ruthenium (Ru) (Fm-3m, no. 225), slip by 1/2[110] on the (001) plane | PBEsol on r²SCAN geometries (remark: not checked against measurements) | unstable SFE with out-of-plane relaxation only: 1445 mJ/m²
homogeneous gas-phase protolytic reaction between TaCl5 and HI producing TaCl4I and HCl | PBE0-D3(BJ)//ωB97X-D3(BJ) (remark: the same calculation in ωB97M-V missed its lab check on transition metals' reaction enthalpies) | enthalpy of reaction at 298 K: 10.3 kJ mol⁻¹
bixbyite indium oxide (Ia-3, no. 206), Y replacing In (Y_In), +1 charge state, spin-1/2, at the In site with 6 O neighbors at an average distance of 2.19 Å, near-C2 symmetry | r²SCAN on HSE06 geometries | net unpaired spin on all indium atoms combined: -0.03 electrons | net unpaired spin on all oxygen atoms combined: 1.03 electrons | net unpaired spin on all yttrium atoms combined: 0.00 electrons
CuAu-I ordered In0.5Ga0.5As (P-4m2, no. 115), Si–vacancy complex (Si_Ga–V_Ga), ordered alloy, lowest-energy configuration for each charge state | r²SCAN (remark: not checked against measurements) | relaxation volume ΔV_rel of the -1 charge state, Fermi energy at the valence band edge: -17.6 Å³ | ΔV_rel (q = -1, EF = EC): -33.0 Å³ | biaxial strain coefficient of the formation energy ((001) plane, tensile strain positive) in charge state -1, Fermi energy at the valence-band maximum: 50 meV/% | lower limit over orientations of the formation energy vs. tensile strain slope, [100] uniaxial stress in the tetragonal setting, charge -1, Fermi energy at the valence band edge: 23 meV/% | strain coefficient of the formation energy (tension positive) for uniaxial loading along [100] of the tetragonal cell with free lateral relaxation, most positive over orientations, charge -1, Fermi level at EV: 26 meV/%
H interstitial in an amorphous In-W mixed oxide (In:W = 14:1 by moles of metal), q = +1, O–H group with O–In = 2.11, 2.20, 2.25 Å and H···O = 1.64 Å to the next O | r²SCAN (remark: a learned potential made the glass; this method's wavenumbers just missed their lab check) | harmonic vibrational frequency of the O-H stretch: 2936 cm⁻¹ | O-H bond length: 1.007 Å | q_Bader(H): 0.62 e
•Si≡Si2O dangling-bond center close to the interface in HfO2/nitrided SiO2/Si(001), 0.4 Å into the Si from interface 1, the upper (001) face of Si against SiO2, total charge 0, reaction: Si• + H2 → Si-H + H | r²SCAN+rVV10 + transition-state theory with a kT/h prefactor (remark: one path at one site in one model; the released atom ends up bonded, not free; the same calculation in HSE06 missed its lab check) | log10 of the forward rate constant (s⁻¹) from the ZPE-corrected barrier at 125 °C: 3.9 | log10 of the forward rate constant (s⁻¹) from the ZPE-corrected barrier at 400 °C: 7.8
MgSiO3 in the amorphous state, reaction Mg-O + HF → Mg-F + H-O of one molecule with one Mg-O bond, at one 2.02 Å bond picked for a low product, with the attacked Mg bonded to 5 O, and the leaving O to 1 Si and 2 Mg at angles of 91° and 137° to the bond | transition-state theory on r²SCAN+rVV10 (remark: not checked against measurements; a learned potential made the glass; other bonds change too; may be several orders of magnitude too high; the search is unsure in glasses with a metal; rough, as the saddle's unstable mode wasn't resolved; a higher saddle may lie on the way; counted from a lower form of the glass; no tunnelling or back reaction) | decadic logarithm of the rate in s⁻¹, normalised per bond, with the dissolved molecules in equilibrium with 1 bar of gas at 25 °C: -4.8
ligand redistribution SiHCl3(g) + Zn(C2H5)2(g) → SiHCl2CH2CH3(g) + Zn(C2H5)Cl(g) | PBE0-D3(BJ)//ωB97X-D3(BJ) (remark: not checked against measurements) | enthalpy of activation at 298 K (singlet pathway, from separated reactants): 59.0 kJ mol⁻¹
4H-silicon carbide, Cu replacing C (Cu_C), polytype 4H, quasicubic carbon lattice site, charge-neutral with 3 unpaired electrons | r²SCAN | Cu displacement from the ideal lattice site: 0.02 Å
Ti3Pd5 (P4/mmm), r2SCAN structure | GGA-PBEsol (remark: the lattice has imaginary phonons at 295 K in one or more functionals) | ballistic-limit conductance per cross-sectional area, current crossing the (001) plane: 0.330 ×10¹⁵ S/m² | ballistic-limit conductance per cross-sectional area, current crossing the (100) plane: 0.620 ×10¹⁵ S/m² | ballistic-limit conductance per cross-sectional area, current crossing the (110) plane: 0.622 ×10¹⁵ S/m² | ballistic-limit conductance per cross-sectional area, current crossing the (101) plane: 0.603 ×10¹⁵ S/m² | ballistic-limit conductance per cross-sectional area, current crossing the (111) plane: 0.615 ×10¹⁵ S/m²
aqueous-phase [ZrF3(H2O)5]+, distorted square antiprismatic, singlet | ωB97M-V/SMD//B3LYP-D4 with no outer waters | smallest Zr–F Wiberg bond index (WBI): 0.67 | largest Zr–F Wiberg bond order: 0.69 | lowest Zr–OH2 Wiberg bond index: 0.25 | maximum Zr–OH₂ Wiberg bond index: 0.31
aqueous [GaCl3(OH)]⁻ ion, tetrahedrally coordinated, S = 0 state | ωB97M-V/SMD//B3LYP-D4 with no outer waters | IAO net charge q(Ga): 0.92 e | IAO atomic charge averaged over the Cl ligands: -0.46 e | IAO fragment charge of the hydroxido ligand: -0.55 e | maximum hydrogen IAO charge: 0.395 e
gas-phase ion-pair formation e⁻ + IrCp(CO)(NMe3) → IrCp(NMe3)⁻ (rearranged) + CO⁺ + e⁻ | r²SCAN-D4//ωB97X-D3(BJ) (remark: not checked against measurements) | thermochemical onset at 0 K: 16.68 eV
the reaction Mo(NH2)Cl3* → MoCl3* + NH2* on Mo/N-terminated β-Mo2N(001) | RPBE//rev-vdW-DF2 (remark: this method puts whole depositions too far uphill) | energy change of the surface reaction, each species adsorbed on its own: 0.69 eV
Sn adsorbed on free-standing single-layer 2H-WSe2 | HSE | most stable charge state for EF at midgap: 0.00 e | most positive stable charge state: 1 e | lower end of the range of stable charges: 0.00 e
amorphous indium-zinc oxide (1:1 In:Zn), O atom (bonded to 1 In and 3 Zn at 1.92 to 2.11 Å), pristine, quenched model 3 | LAK on r²SCAN geometries (remark: such values missed their lab check; a learned potential made the glass) | nuclear quadrupole coupling constant C_Q of ¹⁷O: 1.66 MHz
thermal ALD Rh on Rh(111), pulse sequence [RhCl(PF3)2]2 → NH3 → H2, doses: 10 Pa for 2 s then 100 Pa for 10 s then 100 Pa for 10 s, with 5 s purges | a mean-field microkinetic model on optB88-vdW//rev-vdW-DF2 (worse than guessing on published processes) (remark: this model missed its lab check; self-limited growth) | net Rh GPC at 100 °C: 0.53 atoms/nm² | net Rh GPC at 200 °C: 4.4 atoms/nm² | net Rh GPC at 300 °C: 7.6 atoms/nm² | net Rh GPC at 400 °C: 8.5 atoms/nm²
clean Mo(110) surface, inhibitor layer of diethyl sulfide (bound by Et2S → C2H5S* + C2H5*), simulation cell cross-section 1.54 nm² | RPBE//r²SCAN+rVV10 (remark: r2SCAN+rVV10 missed its lab check on layers' densities and losses) | coverage at saturation, defined by site exhaustion or by further molecules gaining over 2.1 eV less than the first: 2.6 molecules per nm²
bare non-crystalline InGaZnO4, surface In atom (bonded to 3 O, and to C of the adsorbate; 0.6 Å below the adsorbate-free surface's top heavy atom) beside reacted AlMe3 (split into C2H6Al (on O and Zn) and CH3 (on In)), areal coverage of 0.86 per square nanometer | HSE06 ΔSCF on r²SCAN+rVV10 geometries (remark: its lab check passed, but had no case like this; one small patch, and a learned potential made the glass; other products may be lower) | In 3d5/2 chemical shift referenced to the substrate's own In 3d5/2 line: -0.37 eV
rutile-type TiO2 with 1 substitutional Mg on the Ti sublattice and 1 vacancy on the O sublattice per 8-formula-unit cell, lowest-energy config. found, (110) film strained to match RuO2, s.g. P1, ideal rutile axes a ≤ b | LDA (remark: not checked against measurements; for one orientation of the dopants; undoped rutile TiO2 comes out much too soft; includes local shifts around the defects) | site-averaged Ti polar displacement δa: 0.002 Å | avg. Ti polar shift ∥ b: 0.008 Å | average polar shift of Ti in the c direction: 0.126 Å
TiN(100) (bare) vs. a-Si3N4 (NH2: 4.3 nm⁻², NH: 4.3 nm⁻²), initial uptake of (2,4-dimethylpentadienyl)(ethylcyclopentadienyl)ruthenium after the inhibitor pyridine (100 Pa; a layer with a one-molecule gap in each cell wherever it stays), partial pressure of the precursor: 10 Pa | transition-state theory on optB88-vdW//r²SCAN+rVV10 (no better than guessing on published processes) (remark: r2SCAN+rVV10 missed its lab check on sticking probabilities; first steps on ideal surfaces, not a film's selectivity; one patch of a glass that a learned potential made; the limits are for a further step that takes 1 s or no time; the slab has a lower form; this approach missed its lab check on selectivity; uptake on Si3N4 may be too low; uptake on TiN(100) may be too low) | lower bound of log10 of the TiN(100)-to-Si3N4 uptake-rate ratio at 150 °C: -63.0 | upper limit of log10 of the uptake rate on TiN(100) over that on Si3N4 at 150 °C: -55.0
clean Si(001)-(2×1) surface, reaction PH3(g) → PH2* + H* (dissociative adsorption; PH2 goes to the Si atom and H to the Sn atom) at the two atoms of one dimer (bare Si and bare Sn), periodic surface cell, 2.36 nm² | transition-state theory on HSE06-D3(BJ)//r²SCAN+rVV10 (remark: r2SCAN+rVV10 missed its lab check on barriers) | lg(r/s⁻¹) per free surface site, gas → TS, 1 Torr, 600 °C: 3.5 | lg(r/s⁻¹) per free surface site, gas → TS, 1 Torr, 800 °C: 3.4 | lg(r/s⁻¹) per free surface site, gas → TS, 1 Torr, 1000 °C: 3.3 | log10 of the rate constant in s⁻¹ from the adsorbed state at 400 °C: 3.7 | log10 of the rate constant in s⁻¹ from the adsorbed state at 600 °C: 5.7 | log10 of the rate constant in s⁻¹ from the adsorbed state at 800 °C: 7.0
Si4O5N2 on (001)-oriented Si, N atom (bonded to 1 H at 1.05 Å and 3 Si at 1.84 to 1.89 Å; bonded to the added H; 0.1 Å into the amorphous Si4O5N2 from the interface) at interstitial H (charge +1; at the interface) in a stack | HSE06 ΔSCF (remark: atoms' shifts narrowly missed their lab check; one small model of the interface) | ΔEB(N 1s) relative to the same atom in the defect-free system: 2.40 eV
monoclinic zirconia (P2_1/c, no. 14), Na interstitial (Na_i) | r²SCAN | Bader charge on Na for defect charge state q = +1: 0.82 e
pristine NiAl(110), Ge atom (in Cl3Ge; bonded to 3 Cl, and to Ni of the surface) of reacted GeCl4 (split into Cl3Ge (on Al and Ni) and Cl (on Al and Ni)), areal coverage of 1.08 per square nanometer | r²SCAN ΔSCF on r²SCAN+rVV10 geometries (remark: its lab check passed, but had no case like this; a 3p hole stands in for the 3d one; other products may be lower) | Fermi-referenced Ge 3d5/2 XPS binding energy calibrated to a single measured peak: 30.55 eV
O vacancy in amorphous In–Zn–O with a cation ratio In:Zn of 1:3, mean over samples, Fermi level at the conduction band minimum, against ½O2 | HSE (remark: a learned potential made the glass; not checked against measurements) | ΔEf(min) + ΔEm(long-range) for charge state +2: 3.05 eV
CH3CHO on Ni/Si-terminated NiSi(111) | rev-vdW-DF2 (remark: this method missed its lab check on binding energies) | harmonic Gibbs free energy of adsorption at 10 Pa and 200 °C: -0.63 eV | harmonic Gibbs free energy of adsorption at 10 Pa and 300 °C: -0.35 eV | harmonic Gibbs free energy of adsorption at 10 Pa and 400 °C: -0.07 eV
O⁻ + CH2⁺ ion-pair channel of gas-phase HCHO under electron impact | ωB97M-V//ωB97X-D3(BJ) (remark: not checked against measurements) | thermochemical onset at 0 K: 16.51 eV
SiO2 on Si(110), Si atom (bonded to 3 Si at 2.36 to 2.51 Å; 2.1 Å from the defect's centre; 4.4 Å into the Si from the interface) at a Si vacancy (charge 0; 4.8 Å into the Si from the interface) in a stack | PBEsol ΔSCF on HSE06 geometries (remark: atoms' shifts narrowly missed their lab check; one small model of the interface; the frozen core made Si's shifts 12% too large in test molecules) | Si 2p binding energy shift with respect to the average in the interior of defect-free silicon: 0.19 eV | Si 2p initial-state shift with respect to the average binding energy in the interior of the silicon without the defect: 0.60 eV | screening contribution to the Si 2p binding-energy shift with respect to the average inside the silicon without the defect: -0.41 eV
zinc-blende Ge0.5Si0.5 (F-43m, no. 216), Zn replacing Si (Zn_Si) | HSE (remark: a further charge may be stable) | highest stable charge state: 0.00 e | lowest stable net charge: -2 e
reaction Pt(CH3)2(cod)(g) + SiH4(g) → PtSi(s) + 5 C2H2(g) + 6 H2(g), cod: 1,5-cyclooctadiene | r²SCAN+rVV10//rev-vdW-DF2 (remark: this method missed its lab check, putting depositions too far uphill) | ΔE_elec of reaction: 11.97 eV | free energy change of the reaction at 200 °C, 1 bar of each gas: 4.42 eV | free energy change of the reaction at 300 °C, 1 bar of each gas: 3.12 eV | free energy change of the reaction at 400 °C, 1 bar of each gas: 1.80 eV
OH-terminated α-cristobalite SiO2(101) (4.9 single silanols/nm²), etch step (*O)3Si(OH) + H2O(g) + H2O(g) → (*O)2Si(OH)2 + *OH + H2O(g) (H2O breaking the Si-O back bond, with a second H2O as the proton's relay), 1.63 nm^2 surface supercell | HSE06-D3(BJ)//r²SCAN+rVV10 (remark: r2SCAN+rVV10 missed its lab check on barriers; a higher saddle may lie on the way) | energy barrier from the adsorbed state: 1.82 eV | relative energy of the transition state, with the separated reactants as zero: 0.35 eV | reverse activation energy from the adsorbed products: 0.31 eV